Simulation summary

According to HSE06, W2ZrO8 in #12 has a photon energy at which the absorption coefficient reaches 10 μm⁻¹ of 4.901 eV, a R(589 nm) of 11.48 %, a n(589 nm) of 2.025, a k (589 nm) of 0.000, a n(193 nm) of 2.338 and a k (193 nm) of 1.217.